DFT results

pre-reaction complex of the gas-phase ligand exchange WH₃(O)Cl + BH₃ → WH₄(O) + BH₂Cl, in the singlet electronic state / PW6B95-D3(BJ)//ωB97X-D3(BJ) (ωB97X-V for some structures) (remark: not checked against measurements) / enthalpy at 298 K with respect to the infinitely separated reactants -138.5 kJ mol⁻¹
Rh(hfac)(CO)₂* → Rh(CF₃C(O)CC(CF₃)O)(CO)₂* + H* on Rh(211) at 5.6 Al per nm² precoverage, 1.78 nm² cell, hfac: hexafluoroacetylacetonate / rev-vdW-DF2 (remark: this method missed its lab check on clean surfaces' barriers; it may split as it lands; the barrier may be too low, as DFT didn't follow the whole path) / activation energy from the adsorbed reactant 2.17 eV
diffusion of the pair of substitutional Zr and a vacancy on Al sites along the Σ3 (112)[11̄0] symmetric tilt grain boundary in CsCl-type IrAl / r2SCAN (remark: not checked against measurements) / [11̄0] migration barrier 3.32 eV / [111̄] migration barrier 4.10 eV / lowest activation energy for migration along the boundary minus that in the bulk -0.02 eV / migration barrier in the easiest direction minus the bulk's, plus the segregation energy -0.88 eV
HfO₂:Nd (Pca2₁, 6.25% cation-site substitution, 1.56% of O sites vacant for charge balance), film orientation (001), biaxial strain 0%, one Hf₃₀Nd₂O₆₃ SQS, switching path: uniform, polar ↔ spacer layer swap / r2SCAN (remark: not checked against measurements) / polarisation switching barrier 43.5 meV per formula unit / ΔE(reversed − initial), same dopant site occupancy 23.8 meV per formula unit / switched charge density along c divided by two (P_s) 45.9 μC cm⁻²
aluminum nitride, O_N-O_N complex, charge -1, spin 1/2, about C1 symmetry, nucleus: Al with 1 O at 1.91 Å and 3 N at 1.93 to 1.98 Å, with the most spin / DD-PBE0 on HSE06 geometries (remark: this charge is never the stable one; the isotropic part lacks core polarization) / a_iso(²⁷Al) 208 MHz / axial part b of the aluminum-27 hyperfine interaction (A∥ = A_iso + 2b) 15.1 MHz
gallium nitride, Zn_Ga-Mn_Ga complex, charge 0, spin 3/2, about Cs symmetry, nucleus: Ga with 4 N at 1.93 to 2.00 Å, 3.18 Å from the atom with the most spin / HSE06 (remark: the isotropic part lacks core polarization) / isotropic hf interaction constant a of ⁶⁹Ga 18.6 MHz / axial hyperfine coupling constant b of ⁶⁹Ga (with A∥ = a + 2b) 0.89 MHz
pristine W(110) slab, band of the Mo-O stretch of O bonded to Mo and W (mixed with the W-O stretch of O bonded to Mo and W; one mode per cell) at the reacting site before the step MoO2Cl* → MoO2* + Cl* (earlier: MoO2Cl2 dissociates at its bond to Cl), in-plane cell area of 1.1 nm² / rev-vdW-DF2 (remark: such values missed their lab check in r2SCAN+rVV10; other bonds also changed, which the equation doesn't show) / harmonic frequency 634 cm-1
AlAs (F-43m) with Te on 6.25% of the As sites (1.4×10²¹ cm⁻³), periodic array of neutral dopants, at the undoped r2SCAN lattice, no spin-orbit coupling / r2SCAN (remark: not checked against measurements) / rms electron–defect scattering matrix element of the dopant multiplied by supercell volume Ω, for q = 1.11 Å⁻¹ at 0.00 eV from the conduction band edge 73 eV Å³